Simulation summary

BaSb₂O₆(101̄0) surface in P3̄1m, half a plane of BaO₂ termination above Sb by DFT (r2SCAN) -> E_SS − E_V (filled surface states) 0.65 eV, direction-averaged surface stress (tensile positive) 0.2 N/m
GaAl3N4 in Pmn21, Si on Al's site, site 2a at 0 0.83 0.5 by r²SCAN with HSE06 band edges -> charge-state transition level (1+/0) referenced to the VBM 4.91 eV, charge-state transition level (1+/0) under the CBM 0.06 eV
lanthanum palladium silicide (La₃Pd₅Si) in Imma, (010)-oriented surface, LaPdSi termination above 2 Pd and, on the other side, 2 Pd termination above La by DFT (r2SCAN) -> mean surface energy γ 1.19 J m-2, average isotropic surface stress (positive = tensile) 1.3 N/m
In₁.₅Lu₀.₅O₃ in Ia3̄, random solid solution by DFT (r2SCAN) -> mixing energy 18.6 meV per atom, ΔH_mix/[x(1 − x)] 0.248 eV per shared site, density 7.67 g/cm^3, excess volume relative to Vegard's law 0.3 %
arsenopyrite-type FeSbS, oxygen dopant on a sulfur site (OS) by r²SCAN with HSE06 band edges -> charge-state transition level (2+/1+) referenced to the VBM 0.40 eV, charge-state transition level (2+/1+) under the CBM 0.91 eV, charge-state transition level (1+/0) referenced to the VBM 0.82 eV, charge-state transition level (1+/0) under the CBM 0.50 eV, charge-state transition level (0/1−) referenced to the VBM 1.14 eV, charge-state transition level (0/1−) under the CBM 0.17 eV
ordered MgBr₀.₅Cl₁.₅ in R3̄m, selenium dopant on a bromine site (SeBr), in the growth that favours it most by r²SCAN+rVV10 with HSE06 band edges (remark: further charges may be stable) -> charge-state +3 formation energy (E_F at the VB maximum) -0.41 eV, charge-state +2 formation energy (E_F at the VB maximum) 0.02 eV, charge-state +1 formation energy (E_F at the VB maximum) 0.31 eV, charge-state 0 formation energy (E_F at the VB maximum) 1.61 eV, charge-state -1 formation energy (E_F at the VB maximum) 4.24 eV
chalcopyrite ZnSnAs2 in I-42d, (001) surface, ending in half a plane of As over ZnSn by r²SCAN+rVV10 -> outward relaxation of surface As atoms relative to the slab center 0.07 Å
Cd3BeTe4 in I-42m, (102) surface, ending in Te over Cd3BeTe2 by r²SCAN+rVV10 -> direction-averaged surface stress (tensile positive) 0.3 N/m
potassium iridium fluoride (K₂IrF₆) in P3̄m1, (011̄1)-oriented surface, 2 F termination above F by DFT (r2SCAN) -> surface energy 0.21 J m-2
AlTi2O5 in Cmcm by DFT (r2SCAN) -> on-site magnetic moment m_Ti 0.34 Bohr magnetons
strontium zinc tantalum oxide (Sr₃ZnTa₂O₉) in P3̄m1, (101̄1)-oriented surface, half a plane of ZnO₂ termination above SrO, from the bulk band edges by DFT (r2SCAN) -> CBM depth below vacuum 1.99 eV
lanthanum cobalt silicide (LaCoSi) in P4/nmm, (001)-oriented surface, La termination above Si by r²SCAN+rVV10 -> local magnetic moment of the topmost Co atoms 0.83 Bohr magnetons